Simulation summary

According to r²SCAN+rVV10, the reaction Si-O + HCl → Si-Cl + H-O of one molecule with one Si-O bond in glassy Hf2Si2O5N2 (at one 1.61 Å bond picked for a low transition state, with the attacked Si bonded to 3 O and 1 N, and the leaving O to 2 Si at an angle of 176° to the bond, with the molecule beside it, before it reacts) (remark: a learned potential made the glass) has a separation between the Si under attack and the departing O of 1.61 Å, a Si···Cl separation of the attacked centre and the guest molecule's Cl of 3.83 Å, a distance between the Cl of the molecule and the transferred H of 1.30 Å and a distance between the leaving O and the transferred H of 4.99 Å. According to r²SCAN+rVV10, the reaction Si-O + HBr → Si-Br + H-O of one molecule with one Si-O bond in amorphous SiOCN containing 11 atomic percent hydrogen (modeled as Si40O40N18C10H14) (at one 1.67 Å bond picked for a low product, with the attacked Si bonded to 3 O and 1 C, and the leaving O to 2 Si at an angle of 153° to the bond, at the transition state) (remark: the glass is a bond-switching model) has a separation between the Si under attack and the departing O of 2.09 Å, a Si···Br separation of the attacked centre and the guest molecule's Br of 3.13 Å, a distance between the Br of the molecule and the transferred H of 1.89 Å and a distance between the leaving O and the transferred H of 1.05 Å.